First-principles data

r2SCAN run on PuCa2Tl2O6 (C2/m, No. 12) finished: effective density of valence states at 300 K = 1.1e+20 per cm³, distance to the next valence band of its spin = 0.68 eV, distance to the valence top of the other spin = 0.78 eV
r2SCAN+U run on MnTlF4 (C2/c, No. 15) finished: effective density of valence states at 300 K = 1.7e+20 per cm³, distance to the next valence band of its spin = 0.47 eV, distance to the valence top of the other spin = 0.77 eV
r2SCAN+U run on Fe4O5F3 (P1, No. 1) finished: effective density of valence states at 300 K = 4.7e+20 per cm³, distance to the next valence band of its spin = 0.24 eV, distance to the valence top of the other spin = 0.13 eV
r2SCAN+rVV10 run on Li2PbNpBr8 (P-1) finished: effective density of valence states at 300 K = 4.6e+19 per cm³, distance to the next valence band of its spin = 0.19 eV, distance to the valence top of the other spin = 0.20 eV